TaPdAg (I4mm) | MACE-MPA-0 (machine-learned potential) | formation energy: 0.0 eV per atom
Np2Rh2Al (P4/mbm) | DFT-PBEsol | elastic constant C13: 125.7 GPa | elastic constant C33: 179.9 GPa | elastic constant C44: 37.73 GPa | largest spin moment on one atom: 3.029 μB | Poisson's ratio (Hill average): 0.396 | longitudinal speed of sound in a polycrystal: 3.729 km/s
MnCo3 (P-6m2) | DFT (LDA) | calculated band gap: 0.0 eV
anatase (TiO2) | r²SCAN+D3(BJ) | formation energy: -3.4 eV per atom; vs experimental value: formation enthalpy -224.6 kcal/mol, or -3.247 eV/atom (anatase, 298 K)
MnAl (Pm-3m), biaxially strained by +1% in the (110) plane, cell otherwise fixed | DFT-r2SCAN | mean distance to the nearest neighbour: 2.629 Å | shortest distance from Mn to its first shell of neighbours: 2.629 Å | longest distance from Mn to its first shell of neighbours: 2.647 Å
Ga2GeN (P63/mmc) | OFR2 | formation energy: 0.2 eV per atom
Ba2AgAuIn (Imm2), +2.4% axial strain in the [010] direction | DFT-r2SCAN | volume: 31 Å³ per atom
RuWPtAl (F-43m) | SOGGA | lowest optical phonon at the zone centre (negative if imaginary): 150.8 cm⁻¹
BiSbO4 (Cmc21) | DFT-r2SCAN | electron effective mass: 1.57 electron masses
AgAu3Sn (C2/c) | DFT-PBEsol (remark: without LO-TO splitting) | highest zone-center phonon: 145 cm⁻¹
In2Al5GaTe4S4 (Cm) | HSE06+D3 | calculated band gap: 0.6 eV
MnGeN2 (P63/mmc) | DFT-HSE06 (remark: without LO-TO splitting) | highest zone-center phonon: 795 cm⁻¹
KNaBeGeCl6 (R3), (0001) in-plane biaxial strain of +1% | PET-OMat-S+D3(BJ) (machine-learned potential) | energy relative to the unstrained cell: 0.379 meV/atom | mean in-plane stress, positive in tension: 0.215 GPa
Al5As4Sb (I-4), +0.75% axial strain in the [001] direction | PET-MAD-S 1.6 (machine-learned potential) | energy relative to the unstrained cell: 0.317 meV/atom | uniaxial stress, positive in tension: 0.532 GPa
ZrCrP (Pnma) | DFT-PBEsol | bulk modulus: 182 GPa
RbNa2P (Pmmn), same cell size and shape as CsNa2P | SOGGA11-X | calculated band gap: 1.9 eV